compound  case  method  remark  result
Co(cyclo[C(CHCH3)CHCHCHCH])(EtCp) adsorbed on Co/Si-terminated CoSi2(110)  -  rev-vdW-DF2  -  minimum bond length from adsorbed-species cobalt to surface silicon 2.27 Å; minimum bond length from adsorbed-species carbon to surface cobalt 2.14 Å; minimum bond length from adsorbed-species carbon to surface silicon 1.89 Å; maximum C–C bond distance in the adsorbate 1.54 Å; longest intra-adsorbate Co-C bond length 2.22 Å
Co(CH2CHCH2)(CO)3 adsorbed on Co/Si-terminated CoSi(100) precovered with 15.4 H per nm²  1.56 nm² cell  rev-vdW-DF2  an adsorbed state may be short-lived  minimum bond length from adsorbed-species cobalt to surface silicon 2.36 Å; shortest adsorbate-surface Co-Co bond length 2.61 Å; minimum bond length from adsorbed-species carbon to surface cobalt 1.87 Å; longest intra-adsorbate Co-C bond length 2.22 Å; maximum C–C bond distance in the adsorbate 1.51 Å; longest intra-adsorbate C-O bond length 1.18 Å